Relaxed structures from a DFT study of Sn on Al's site at the threading edge (a-type) dislocation in AlN (P63mc)

They can include metastable forms and reference structures, such as a clean host or a free molecule. Learned potentials proposed many of the starting structures, and made any amorphous part.

The defect in the dipole's cell (Al339N340Sn, net moment 1 μB), relaxed in r2SCAN:
680
Lattice="26.4386 0 -0.0002 1.6211 26.9622 -0.0001 0 0 9.9566" pbc="T T T"
Al 18.083 19.369 0.004
Al 19.876 22.088 0.052
N 8.993 9.064 1.821
N 22.223 16.193 1.844
N 23.573 18.992 1.826
N 20.943 19.085 1.813
N 24.279 21.888 1.834
N 19.945 22 1.844
N 18.893 0.203 1.899
N 22.165 0.154 1.898
N 25.474 0.261 1.896
N 2.357 0.423 1.895
N 15.562 0.396 1.897
N 5.676 0.595 1.897
N 12.249 0.584 1.899
N 8.964 0.673 1.899
N 20.552 2.827 1.894
N 23.787 2.828 1.895
N 0.623 2.931 1.895
N 17.304 2.914 1.897
N 3.938 3.098 1.897
N 13.997 3.098 1.898
N 7.297 3.307 1.9
N 10.646 3.312 1.901
N 18.997 5.527 1.893
N 22.176 5.48 1.891
N 25.364 5.515 1.892
N 2.152 5.638 1.897
N 15.79 5.653 1.898
N 5.446 5.854 1.905
N 12.504 5.877 1.906
N 8.985 6.252 1.932
N 20.659 8.191 1.883
N 23.723 8.177 1.883
N 17.618 8.298 1.885
N 26.779 8.263 1.883
N 3.343 8.45 1.88
N 14.635 8.488 1.881
N 6.222 8.738 1.857
N 11.767 8.769 1.856
N 22.201 10.877 1.875
N 25.189 10.922 1.874
N 19.221 10.966 1.877
N 1.698 11.105 1.877
N 16.288 11.167 1.88
N 4.602 11.358 1.871
N 13.386 11.397 1.873
N 7.495 11.616 1.858
N 10.489 11.629 1.858
N 20.732 13.612 1.868
N 23.69 13.571 1.864
N 17.829 13.849 1.88
N 26.608 13.76 1.872
N 3.074 14.01 1.875
N 14.915 14.063 1.878
N 5.999 14.229 1.871
N 8.992 14.311 1.869
N 11.987 14.252 1.872
N 25.101 16.392 1.863
N 19.356 16.517 1.882
N 1.549 16.667 1.875
N 16.443 16.737 1.881
N 4.487 16.87 1.875
N 13.496 16.905 1.879
N 7.481 16.98 1.876
N 10.499 16.991 1.877
N 26.379 19.315 1.872
N 18.052 19.394 1.885
N 2.89 19.504 1.877
N 5.916 19.627 1.88
N 15.076 19.555 1.884
N 8.98 19.679 1.881
N 12.044 19.654 1.883
N 27.428 22.047 1.892
N 16.852 22.143 1.893
N 4.191 22.211 1.888
N 7.375 22.312 1.888
N 10.542 22.336 1.889
N 13.698 22.279 1.89
N 22.136 24.414 1.906
N 25.526 24.557 1.901
N 2.413 24.722 1.894
N 18.731 24.676 1.9
N 15.435 24.846 1.896
N 5.702 24.881 1.893
N 8.953 24.973 1.894
N 12.185 24.962 1.895
Al 22.226 17.919 2.449
Sn 22.374 20.767 2.381
Al 18.916 2.015 2.473
Al 22.166 1.966 2.473
Al 25.444 2.055 2.475
Al 2.312 2.213 2.475
Al 15.614 2.193 2.475
Al 5.646 2.396 2.476
Al 12.289 2.39 2.475
Al 8.971 2.487 2.476
Al 20.577 4.626 2.476
Al 23.776 4.627 2.476
Al 0.564 4.723 2.478
Al 17.368 4.715 2.477
Al 3.836 4.884 2.481
Al 14.106 4.89 2.48
Al 7.192 5.095 2.501
Al 10.749 5.106 2.498
Al 19.104 7.323 2.481
Al 22.187 7.275 2.479
Al 25.278 7.31 2.48
Al 1.911 7.427 2.483
Al 16.053 7.448 2.483
Al 4.912 7.619 2.485
Al 13.069 7.642 2.485
Al 7.745 7.926 2.49
Al 10.255 7.945 2.493
Al 20.687 9.981 2.479
Al 23.708 9.966 2.478
Al 17.695 10.095 2.481
Al 26.716 10.055 2.479
Al 3.233 10.247 2.478
Al 14.756 10.289 2.479
Al 6.134 10.514 2.474
Al 11.859 10.542 2.475
Al 8.995 10.762 2.473
Al 22.202 12.654 2.476
Al 25.196 12.701 2.476
Al 19.222 12.751 2.479
Al 1.693 12.899 2.475
Al 16.307 12.967 2.478
Al 4.601 13.146 2.475
Al 13.394 13.184 2.477
Al 7.514 13.366 2.478
Al 10.476 13.378 2.478
Al 23.709 15.329 2.472
Al 20.715 15.377 2.476
Al 26.619 15.546 2.473
Al 17.835 15.647 2.48
Al 3.077 15.803 2.475
Al 14.92 15.855 2.479
Al 6.011 16.002 2.478
Al 11.976 16.025 2.479
Al 8.992 16.08 2.478
Al 25.055 18.171 2.462
Al 19.437 18.319 2.484
Al 1.473 18.461 2.474
Al 16.516 18.531 2.48
Al 4.435 18.654 2.475
Al 13.533 18.689 2.478
Al 7.46 18.76 2.476
Al 10.505 18.771 2.477
Al 25.894 21.061 2.459
Al 18.392 21.165 2.456
Al 2.641 21.277 2.468
Al 15.236 21.338 2.472
Al 5.81 21.409 2.471
Al 12.103 21.439 2.474
Al 8.963 21.463 2.474
Al 23.906 23.624 2.458
Al 20.358 23.699 2.455
Al 27.24 23.827 2.465
Al 17.034 23.931 2.466
Al 4.096 23.995 2.47
Al 7.346 24.1 2.472
Al 10.563 24.126 2.473
Al 13.78 24.069 2.472
Al 22.143 26.258 2.467
Al 25.467 26.348 2.473
Al 2.353 26.509 2.472
Al 18.806 26.462 2.471
Al 15.489 26.643 2.472
Al 5.669 26.674 2.472
Al 8.953 26.772 2.473
Al 12.209 26.762 2.473
N 7.713 7.838 4.343
N 10.286 7.85 4.344
N 8.997 10.732 4.33
N 23.718 15.303 4.345
N 22.218 17.873 4.312
N 25.065 18.128 4.334
N 18.913 2.035 4.385
N 22.167 1.983 4.385
N 25.443 2.075 4.384
N 2.313 2.241 4.385
N 15.613 2.217 4.386
N 5.652 2.424 4.39
N 12.285 2.414 4.391
N 8.971 2.509 4.391
N 20.578 4.637 4.38
N 23.775 4.64 4.38
N 0.56 4.739 4.381
N 17.371 4.728 4.383
N 3.832 4.906 4.386
N 14.111 4.908 4.387
N 7.211 5.129 4.394
N 10.737 5.135 4.394
N 19.109 7.32 4.373
N 22.187 7.275 4.372
N 25.274 7.309 4.372
N 1.898 7.42 4.369
N 16.068 7.437 4.371
N 4.882 7.595 4.363
N 13.103 7.615 4.364
N 20.684 9.971 4.367
N 23.709 9.957 4.366
N 26.722 10.041 4.366
N 17.689 10.078 4.369
N 3.24 10.226 4.365
N 14.753 10.269 4.368
N 6.14 10.486 4.355
N 11.857 10.513 4.356
N 22.199 12.64 4.36
N 19.208 12.732 4.364
N 25.208 12.682 4.359
N 1.711 12.876 4.364
N 16.297 12.949 4.37
N 4.618 13.124 4.362
N 13.383 13.163 4.365
N 7.524 13.346 4.353
N 10.471 13.358 4.353
N 20.701 15.352 4.352
N 26.636 15.52 4.357
N 17.835 15.638 4.371
N 3.091 15.782 4.365
N 14.915 15.838 4.37
N 6.021 15.988 4.363
N 11.971 16.011 4.365
N 8.994 16.068 4.362
N 19.481 18.333 4.378
N 1.469 18.442 4.364
N 16.536 18.521 4.375
N 4.434 18.646 4.369
N 13.539 18.681 4.373
N 7.461 18.756 4.37
N 10.507 18.767 4.371
N 25.824 21.054 4.398
N 18.414 21.171 4.377
N 2.617 21.282 4.383
N 15.252 21.34 4.382
N 5.804 21.417 4.379
N 12.109 21.444 4.379
N 8.964 21.47 4.378
N 23.85 23.608 4.394
N 20.367 23.739 4.377
N 27.226 23.845 4.384
N 17.039 23.95 4.387
N 4.092 24.016 4.383
N 7.347 24.118 4.382
N 10.566 24.141 4.382
N 13.783 24.083 4.385
N 22.139 26.277 4.39
N 25.457 26.357 4.39
N 2.352 26.536 4.385
N 18.806 26.49 4.385
N 5.672 26.701 4.386
N 15.487 26.667 4.387
N 8.956 26.794 4.386
N 12.209 26.783 4.386
N 22.581 20.566 4.575
Al 5.433 5.863 4.941
Al 12.519 5.884 4.939
Al 8.987 6.309 4.861
Al 8.995 9.005 4.943
Al 18.892 0.231 4.961
Al 22.166 0.176 4.96
Al 25.471 0.279 4.962
Al 2.357 0.45 4.963
Al 15.559 0.425 4.964
Al 5.677 0.619 4.962
Al 12.247 0.606 4.962
Al 8.964 0.692 4.961
Al 20.553 2.844 4.962
Al 23.789 2.848 4.961
Al 17.304 2.937 4.961
Al 0.622 2.954 4.961
Al 3.937 3.124 4.96
Al 13.998 3.123 4.96
Al 7.297 3.334 4.954
Al 10.645 3.336 4.954
Al 19.002 5.536 4.961
Al 22.178 5.49 4.962
Al 25.361 5.527 4.961
Al 2.142 5.65 4.957
Al 15.801 5.663 4.957
Al 20.66 8.188 4.966
Al 23.723 8.176 4.965
Al 17.621 8.291 4.966
Al 26.777 8.258 4.965
Al 3.337 8.436 4.965
Al 14.643 8.472 4.966
Al 6.226 8.704 4.956
Al 11.764 8.732 4.957
Al 22.2 10.868 4.968
Al 25.196 10.91 4.967
Al 19.214 10.953 4.968
Al 1.709 11.087 4.965
Al 16.28 11.149 4.967
Al 4.615 11.336 4.963
Al 13.375 11.373 4.965
Al 7.508 11.587 4.962
Al 10.479 11.6 4.962
Al 20.724 13.596 4.969
Al 23.696 13.555 4.967
Al 26.624 13.739 4.964
Al 17.821 13.834 4.967
Al 3.091 13.988 4.964
Al 14.903 14.041 4.968
Al 6.014 14.209 4.965
Al 11.975 14.231 4.967
Al 8.993 14.295 4.964
Al 22.223 16.176 4.956
Al 25.11 16.363 4.961
Al 19.372 16.508 4.967
Al 1.557 16.646 4.964
Al 16.442 16.719 4.972
Al 4.495 16.854 4.967
Al 13.491 16.888 4.97
Al 7.485 16.969 4.967
Al 10.497 16.98 4.968
Al 23.557 18.929 4.965
Al 21.061 19.098 5.041
Al 26.346 19.284 4.968
Al 18.09 19.379 4.981
Al 2.873 19.492 4.969
Al 15.091 19.542 4.974
Al 5.911 19.623 4.968
Al 12.048 19.648 4.97
Al 8.979 19.677 4.968
Al 24.054 21.792 5.002
Al 27.381 22.052 4.964
Al 4.177 22.222 4.966
Al 16.862 22.158 4.974
Al 7.371 22.322 4.966
Al 10.543 22.343 4.967
Al 13.705 22.285 4.969
Al 22.137 24.445 4.959
Al 25.505 24.545 4.961
Al 2.405 24.742 4.963
Al 18.723 24.709 4.969
Al 5.7 24.902 4.964
Al 15.434 24.867 4.966
Al 8.953 24.99 4.964
Al 12.185 24.978 4.964
Al 19.899 22.088 5.078
N 6.222 8.738 6.835
N 11.768 8.769 6.835
N 8.993 9.064 6.799
N 4.602 11.358 6.85
N 7.495 11.616 6.836
N 10.489 11.629 6.836
N 20.734 13.613 6.846
N 23.691 13.567 6.841
N 26.611 13.754 6.85
N 6 14.229 6.849
N 8.993 14.311 6.847
N 22.228 16.188 6.812
N 25.109 16.375 6.838
N 23.609 18.949 6.82
N 26.381 19.303 6.847
N 22.162 0.15 6.876
N 18.892 0.203 6.877
N 25.466 0.248 6.875
N 2.355 0.419 6.874
N 15.562 0.396 6.876
N 5.675 0.594 6.875
N 12.249 0.583 6.877
N 8.964 0.673 6.877
N 20.553 2.825 6.872
N 23.786 2.826 6.873
N 0.621 2.927 6.874
N 17.304 2.915 6.875
N 3.937 3.097 6.875
N 13.997 3.098 6.876
N 7.297 3.306 6.878
N 10.646 3.311 6.879
N 18.997 5.526 6.871
N 22.177 5.479 6.869
N 25.364 5.514 6.87
N 2.151 5.636 6.875
N 15.79 5.653 6.876
N 5.445 5.853 6.883
N 12.504 5.877 6.884
N 8.985 6.252 6.911
N 20.659 8.191 6.862
N 23.723 8.176 6.861
N 17.618 8.299 6.863
N 26.779 8.262 6.861
N 3.343 8.449 6.858
N 14.636 8.489 6.859
N 22.201 10.876 6.853
N 25.19 10.92 6.852
N 19.222 10.968 6.856
N 1.699 11.103 6.855
N 16.289 11.17 6.859
N 13.386 11.398 6.851
N 17.834 13.858 6.859
N 3.075 14.009 6.853
N 14.917 14.065 6.857
N 11.988 14.252 6.85
N 19.377 16.538 6.856
N 1.55 16.665 6.854
N 16.449 16.741 6.86
N 4.488 16.87 6.854
N 13.5 16.905 6.857
N 7.482 16.98 6.854
N 10.501 16.991 6.855
N 21.03 19.193 6.895
N 18.072 19.4 6.857
N 2.89 19.504 6.855
N 5.917 19.627 6.858
N 15.086 19.554 6.863
N 8.981 19.679 6.86
N 12.048 19.653 6.861
N 24.074 21.781 6.907
N 20.002 21.988 6.862
N 27.396 22.04 6.866
N 16.865 22.143 6.871
N 4.184 22.21 6.867
N 7.374 22.311 6.867
N 10.543 22.335 6.867
N 13.703 22.278 6.869
N 22.125 24.415 6.881
N 25.499 24.516 6.876
N 2.405 24.715 6.873
N 18.732 24.674 6.876
N 15.436 24.845 6.875
N 5.7 24.88 6.871
N 8.953 24.973 6.872
N 12.186 24.961 6.873
Al 23.712 15.323 7.45
Al 22.243 17.899 7.438
Al 19.479 18.351 7.448
Al 22.672 20.478 7.409
Al 25.865 21.041 7.432
Al 18.421 21.17 7.431
Al 2.629 21.275 7.444
Al 15.245 21.339 7.449
Al 5.807 21.409 7.449
Al 23.854 23.597 7.445
Al 20.361 23.698 7.438
Al 27.229 23.818 7.446
Al 17.037 23.931 7.445
Al 4.093 23.993 7.449
Al 22.14 26.257 7.446
Al 25.456 26.326 7.447
Al 18.806 26.46 7.448
Al 18.916 2.015 7.452
Al 22.167 1.962 7.451
Al 25.441 2.048 7.452
Al 2.311 2.211 7.454
Al 15.614 2.193 7.453
Al 5.646 2.396 7.454
Al 12.289 2.389 7.454
Al 8.97 2.487 7.454
Al 20.577 4.625 7.455
Al 23.775 4.625 7.454
Al 0.562 4.72 7.456
Al 17.368 4.715 7.455
Al 3.835 4.883 7.459
Al 14.106 4.89 7.458
Al 7.191 5.094 7.48
Al 10.749 5.106 7.476
Al 19.104 7.323 7.459
Al 22.187 7.274 7.457
Al 25.278 7.309 7.458
Al 1.911 7.426 7.461
Al 16.053 7.448 7.461
Al 4.912 7.618 7.463
Al 13.07 7.643 7.463
Al 7.745 7.926 7.468
Al 10.256 7.946 7.472
Al 20.687 9.981 7.458
Al 23.708 9.965 7.457
Al 17.696 10.096 7.459
Al 26.716 10.053 7.457
Al 3.234 10.245 7.456
Al 14.758 10.291 7.457
Al 6.135 10.514 7.452
Al 11.86 10.543 7.453
Al 8.996 10.762 7.451
Al 22.202 12.653 7.454
Al 25.197 12.698 7.454
Al 19.223 12.752 7.457
Al 1.695 12.895 7.454
Al 16.31 12.972 7.456
Al 4.602 13.146 7.453
Al 13.396 13.185 7.455
Al 7.515 13.366 7.456
Al 10.477 13.379 7.456
Al 20.72 15.379 7.453
Al 26.626 15.536 7.452
Al 17.848 15.66 7.455
Al 3.079 15.802 7.454
Al 14.926 15.857 7.457
Al 6.012 16.003 7.456
Al 11.979 16.025 7.457
Al 8.993 16.08 7.456
Al 25.083 18.139 7.453
Al 1.478 18.46 7.453
Al 16.534 18.535 7.458
Al 4.436 18.655 7.454
Al 13.54 18.69 7.456
Al 7.461 18.76 7.454
Al 10.507 18.771 7.455
Al 12.105 21.439 7.452
Al 8.963 21.463 7.452
Al 7.345 24.1 7.45
Al 10.564 24.126 7.452
Al 13.781 24.068 7.451
Al 2.349 26.504 7.45
Al 15.489 26.642 7.451
Al 5.668 26.672 7.451
Al 8.953 26.772 7.451
Al 12.209 26.762 7.451
N 25.275 7.309 9.35
N 1.898 7.42 9.348
N 16.068 7.436 9.349
N 4.882 7.595 9.342
N 13.103 7.615 9.343
N 7.713 7.838 9.322
N 10.286 7.85 9.322
N 20.684 9.97 9.346
N 23.709 9.957 9.344
N 26.722 10.04 9.344
N 17.689 10.077 9.347
N 3.24 10.226 9.344
N 14.753 10.268 9.346
N 6.14 10.486 9.333
N 11.857 10.512 9.334
N 8.997 10.732 9.308
N 22.2 12.638 9.338
N 19.207 12.729 9.342
N 25.209 12.681 9.338
N 1.711 12.876 9.342
N 16.295 12.947 9.347
N 4.618 13.124 9.341
N 13.382 13.163 9.343
N 7.524 13.346 9.331
N 10.47 13.358 9.332
N 20.7 15.348 9.331
N 23.719 15.298 9.324
N 26.635 15.52 9.337
N 17.83 15.63 9.346
N 3.091 15.782 9.343
N 14.913 15.837 9.348
N 6.021 15.988 9.341
N 11.971 16.011 9.343
N 8.994 16.068 9.34
N 22.235 17.848 9.287
N 25.069 18.127 9.322
N 19.446 18.302 9.329
N 1.471 18.442 9.343
N 4.435 18.646 9.347
N 7.461 18.756 9.348
N 10.506 18.766 9.349
N 22.657 20.567 9.346
N 25.857 21.05 9.347
N 18.397 21.159 9.348
N 18.913 2.036 9.364
N 22.168 1.984 9.363
N 25.444 2.076 9.361
N 2.313 2.241 9.363
N 15.613 2.218 9.364
N 5.652 2.424 9.368
N 12.285 2.414 9.369
N 8.971 2.509 9.369
N 20.578 4.637 9.359
N 23.775 4.64 9.358
N 0.56 4.739 9.359
N 17.371 4.728 9.361
N 3.832 4.906 9.364
N 14.111 4.908 9.365
N 7.211 5.129 9.372
N 10.737 5.135 9.372
N 19.109 7.32 9.351
N 22.187 7.275 9.35
N 16.529 18.519 9.353
N 13.537 18.681 9.351
N 2.623 21.283 9.358
N 15.248 21.34 9.359
N 5.805 21.417 9.356
N 12.108 21.444 9.357
N 8.964 21.47 9.356
N 23.853 23.634 9.363
N 20.366 23.751 9.36
N 27.227 23.846 9.364
N 17.04 23.948 9.367
N 4.093 24.016 9.361
N 7.347 24.119 9.36
N 10.566 24.141 9.361
N 13.783 24.083 9.363
N 22.139 26.28 9.369
N 25.46 26.36 9.362
N 2.352 26.537 9.362
N 18.804 26.491 9.363
N 5.673 26.701 9.364
N 15.487 26.666 9.365
N 8.956 26.794 9.364
N 12.209 26.783 9.365
Al 8.987 6.309 9.839
Al 18.891 0.232 9.939
Al 22.168 0.177 9.937
Al 25.472 0.281 9.939
Al 15.559 0.425 9.942
Al 2.357 0.451 9.941
Al 5.677 0.619 9.94
Al 12.247 0.606 9.94
Al 8.964 0.693 9.939
Al 20.554 2.845 9.94
Al 23.789 2.849 9.939
Al 17.303 2.938 9.939
Al 0.623 2.954 9.939
Al 3.937 3.125 9.938
Al 13.997 3.123 9.938
Al 7.297 3.334 9.932
Al 10.645 3.336 9.932
Al 19.002 5.536 9.939
Al 22.178 5.49 9.94
Al 25.361 5.527 9.939
Al 2.142 5.65 9.935
Al 15.8 5.662 9.935
Al 5.433 5.863 9.919
Al 12.518 5.884 9.918
Al 20.66 8.188 9.944
Al 23.723 8.176 9.943
Al 17.621 8.29 9.944
Al 26.777 8.258 9.943
Al 3.337 8.436 9.943
Al 14.642 8.472 9.944
Al 6.226 8.704 9.935
Al 11.763 8.731 9.935
Al 8.995 9.005 9.921
Al 22.2 10.867 9.946
Al 25.197 10.909 9.945
Al 19.214 10.952 9.947
Al 1.709 11.087 9.944
Al 16.279 11.147 9.944
Al 4.615 11.336 9.941
Al 13.375 11.373 9.943
Al 7.508 11.587 9.94
Al 10.479 11.599 9.941
Al 20.723 13.592 9.947
Al 23.697 13.552 9.946
Al 26.623 13.739 9.943
Al 17.818 13.829 9.944
Al 3.091 13.988 9.942
Al 14.902 14.04 9.946
Al 6.014 14.209 9.943
Al 11.974 14.231 9.945
Al 8.993 14.295 9.942
Al 22.225 16.164 9.946
Al 25.107 16.365 9.944
Al 19.362 16.495 9.946
Al 1.557 16.646 9.943
Al 16.44 16.717 9.949
Al 4.495 16.854 9.945
Al 13.49 16.888 9.948
Al 7.484 16.969 9.945
Al 10.496 16.98 9.946
Al 21.029 19.046 9.927
Al 23.55 18.95 9.925
Al 26.35 19.288 9.946
Al 2.875 19.493 9.948
Al 5.911 19.624 9.947
Al 12.046 19.648 9.948
Al 8.979 19.677 9.946
Al 24.103 21.803 9.899
Al 27.391 22.052 9.942
Al 4.179 22.222 9.943
Al 7.372 22.322 9.944
Al 10.542 22.344 9.945
Al 13.703 22.285 9.946
Al 22.142 24.448 9.941
Al 25.507 24.554 9.942
Al 2.407 24.744 9.942
Al 5.701 24.903 9.942
Al 15.433 24.867 9.944
Al 8.953 24.99 9.942
Al 12.185 24.978 9.943
Al 15.087 19.542 9.951
Al 16.857 22.154 9.951
Al 18.722 24.712 9.95
